Simulation summary

A Ga atom (bonded to 4 O; 3.54 Å from the defect) at an O vacancy holding one H (charge +1; as H on metal; the missing O was bonded to 2 In, 1 Ga and 1 Zn; nearest metals In at 2.0 Å, Zn at 2.2 Å, In at 2.8 Å, Ga at 3.3 Å and Ga at 3.5 Å) in amorphous InGaZnO4 (cooled at 270 K/ps) was studied in HSE06 on r²SCAN geometries (remark: such values missed their lab check; a learned potential made the glass; includes a lasting rearrangement of the glass), where its NQCC C_Q for Ga-71 equals 18.9 MHz. Within ωB97M-V//r²SCAN+rVV10, tBuCOOH adsorbed on amorphous SiO2 with 2.1 OSiMe3 and 2.1 OH per nm² (molecular adsorbate, areal density 0.69 nm⁻²) (remark: not checked against measurements; distant slab atoms move, so it may depend on the cell's size; one small patch, and a learned potential made the glass; the surface is metastable, as it has a lower form; at best metastable, as a reacted form is lower in r2SCAN+rVV10) is found to have an E<sub>ads</sub> (negative for stable adsorption) of -0.82 eV. Glide on (110) with slip vector 1/2[1-10] in Ru (space group Fm-3m) was studied in PBEsol on r²SCAN geometries (remark: not checked against measurements), where its unstable stacking-fault energy, relaxed only along the normal equals 1538 mJ/m². Within r²SCAN+rVV10, the reaction O-[C3H9Si]* + Hf(NMe2)4 → O-Hf(NMe2)3* + [C3H9Si]NMe2 (Hf(NMe2)4 = tetrakis(dimethylamido)hafnium) at a full inhibitor layer of (dimethylamino)trimethylsilane (bound by SiMe3(NMe2) + H* → SiC3H9* + C2H7N; 2.5 per nm²) on amorphous HfO2 with 6.7 OH per nm² (1.19 nm² cell) (remark: not checked against measurements; one patch of a glass that a learned potential made; other bonds change too) is found to have a reaction energy to the adsorbed products, relative to the separated reactants of -0.26 eV and a ΔE<sub>rxn</sub> (separated reactants → separated products) of -0.14 eV.